Ba3BiAs4 (Immm) | r²SCAN+rVV10 | As–As nearest-neighbor distance 2.44 Å | Bi–As nearest-neighbor distance 2.97 Å | Ba–As nearest-neighbor distance 3.31 Å
Ga8Zn3Ag2 (Cmmm) | r2SCAN | Ag–Ga nearest-neighbor distance 2.58 Å | Zn–Ga nearest-neighbor distance 2.67 Å | Zn–Zn nearest-neighbor distance 2.69 Å
C8H12N6O7 (P21) | r²SCAN+rVV10 | H–O nearest-neighbor distance 0.98 Å | H–N nearest-neighbor distance 1.01 Å | C–H nearest-neighbor distance 1.08 Å | O–N nearest-neighbor distance 1.22 Å | C–O nearest-neighbor distance 1.26 Å | C–N nearest-neighbor distance 1.33 Å
HfCoTe2 (Cmce) | r²SCAN+rVV10 | Co–Te nearest-neighbor distance 2.53 Å | Co–Hf nearest-neighbor distance 2.66 Å
UCaKCl6 (P-31c) | r²SCAN+U | Ca–Cl nearest-neighbor distance 2.74 Å | U–Cl nearest-neighbor distance 2.78 Å | K–Cl nearest-neighbor distance 3.17 Å
Rb5AsS4F2 (Amm2) | r²SCAN+rVV10 | As–S nearest-neighbor distance 2.17 Å | Rb–F nearest-neighbor distance 2.66 Å
Sn2Mg2Sc (Cmcm) | r2SCAN | Mg–Sn nearest-neighbor distance 2.96 Å | Sn–Sn nearest-neighbor distance 3.06 Å | Sc–Sn nearest-neighbor distance 3.11 Å
PtPdBa6 (P-31c) | r2SCAN | Ba–Pt nearest-neighbor distance 3.16 Å | Ba–Pd nearest-neighbor distance 3.21 Å
PuMgLi2O4 (I-4m2) | r2SCAN | Mg–O nearest-neighbor distance 2.08 Å | Pu–O nearest-neighbor distance 2.17 Å | Li–O nearest-neighbor distance 2.21 Å
C2H5NS (P21/c) | r²SCAN+rVV10 | H–N nearest-neighbor distance 1.02 Å | C–H nearest-neighbor distance 1.09 Å | C–N nearest-neighbor distance 1.31 Å | C–S nearest-neighbor distance 1.68 Å
Rb6CuSi2O8 (P-1) | r2SCAN | Si–O nearest-neighbor distance 1.62 Å | Cu–O nearest-neighbor distance 1.96 Å | Rb–O nearest-neighbor distance 2.77 Å
CuFr2Cl5 (I4mm) | r²SCAN+rVV10 | Cu–Cl nearest-neighbor distance 2.21 Å | Fr–Cl nearest-neighbor distance 3.59 Å
IrCdTeO6 (P-31c) | r2SCAN | Te–O nearest-neighbor distance 1.96 Å | Ir–O nearest-neighbor distance 2.00 Å | Cd–O nearest-neighbor distance 2.32 Å
CsCl-type rubidium bromide (Pm-3m) | r²SCAN+rVV10 | Rb–Br nearest-neighbor distance 3.53 Å
ordered Mg0.75Zn0.25Pt (I4/mmm) | r2SCAN | Mg–Pt nearest-neighbor distance 2.69 Å | Pt–Zn nearest-neighbor distance 2.69 Å
Cs2GaSb2 (Pnma) | r²SCAN+rVV10 | Ga–Sb nearest-neighbor distance 2.55 Å | Cs–Sb nearest-neighbor distance 3.80 Å